Simulation summary

At the optB88-vdW//rev-vdW-DF2 level, the CH3C(O)CO adsorbate on Cu(111) (remark: the same calculation in rev-vdW-DF2 missed its lab check) shows a formation energy (against CH4(g), H2O(g) and H2(g)) of 4.44 eV.

According to r2SCAN+rVV10, wurtzite GaN co-doped with Zn (8.33% of cation sites) and Ge (8.33% of cation sites) (unstressed, disorder represented by a single Ga40Zn4Ge4N48 quasirandom cell) (remark: this method missed its lab check) has an optical permittivity perpendicular to c of 5.51 and an optical permittivity along c of 5.70.

At the transition-state theory on ωB97M-V//r2SCAN+rVV10 level, the reaction HfCpCl3 → Hf(C5H5)Cl2* + Cl* (HfCpCl3 = trichloro(cyclopentadienyl)hafnium) on OH-terminated a-WO3 (4.1 OH/nm²) as a model for tungsten native oxide (1.46 nm² slab cell, gas phase at 10 Pa) (remark: r2SCAN+rVV10 missed its lab check on sticking probabilities; one patch of a glass that a learned potential made; the product can fall back, so it assumes a further step that takes 1 s; with estimated vibrations) shows a log10 of the net rate per site in s⁻¹, ignoring competing reactions (150 °C) of -16.3, a log10 of the net rate per site in s⁻¹, ignoring competing reactions (250 °C) of -15.9, a log10 of the net rate per site in s⁻¹, ignoring competing reactions (350 °C) of -15.9 and a log10 of the net rate per site in s⁻¹, ignoring competing reactions (450 °C) of -15.9.

At the transition-state theory on r2SCAN+rVV10 level, the reaction O-H* + MoOF4 → O-MoOF3* + HF on methylated amorphous SiO2 as a model for SiOCH, with 2.8 Si–CH3 nm⁻² and 1.4 OH nm⁻² (1.45 nm² slab cell, gas phase at 10 Pa) (remark: this method missed its lab check on sticking probabilities; one patch of a glass that a learned potential made; the slab may have a lower form) shows a Arrhenius activation energy of the reaction from the adsorbed state (250 °C) of 0.74 eV, a log10 of the prefactor of the reaction from the adsorbed state in s⁻¹ (250 °C) of 12.4, a log10 of the rate constant of the reaction from the adsorbed state in s⁻¹ (250 °C) of 5.3, a log10 of the reverse rate constant in s⁻¹ (250 °C) of 8.3 and a log10 of the reaction probability per collision (250 °C) of -4.1.